{"formula": "bixbyite In2O3", "case": "V_In–Zr_In center, defect charge -1, S = 1/2, In positions (6 × O, d_avg = 2.18 Å) and (6 × O, d_avg = 2.19 Å), ~C1 point symmetry", "xc": "r²SCAN on HSE06 geometries", "remark": "this charge is never the stable one", "net spin on all the In atoms [electrons]": -0.02, "net spin on all the O atoms [electrons]": 1.02, "net spin on all the Zr atoms [electrons]": 0.00}